DFT results

| Crystal | System | Theory | Remark | Energy with respect to bulk rutile (P42/mnm) and gas-phase H2O at 0 K [meV per cation] | Energy of the parent bulk crystal relative to bulk rutile (P42/mnm) [meV per cation] |
|---|---|---|---|---|---|
| a free-standing (210) film of 4 cation layers cut from brookite (Pbca) TiO2 | indexed on a 9.2 × 5.4 × 5.1 Å cell, with 4 H2O taken up on each face per 73 Å² cell | LDA on r2SCAN+rVV10 geometries | not checked against measurements; these methods wrongly put other TiO2 phases below rutile | -123.0 | -31.7 |